* hydroxylated m-ZrO2(-111) at a bridging OH coverage of 4.5 nm⁻², Ta atom (bonded to 5 N, and to O of the surface) of intact adsorbed Ta(NMe2)5, θ = 0.75 nm⁻²: r2SCAN ΔSCF on r2SCAN+rVV10 geometries (remark: not checked against measurements; at best metastable, as a reacted form is lower; a bond of the surface opens; less sure for a transition metal in a compound) Ta 4f7/2 binding-energy shift from the gas-phase Ta(NMe2)5 reference (Ta bonded to 5 N) -0.81 eV, initial-state part of the Ta 4f7/2 shift (relative to Ta bonded to 5 N in gaseous Ta(NMe2)5) 0.13 eV, final-state (screening) part of the Ta 4f7/2 shift (relative to Ta bonded to 5 N in gaseous Ta(NMe2)5) -0.94 eV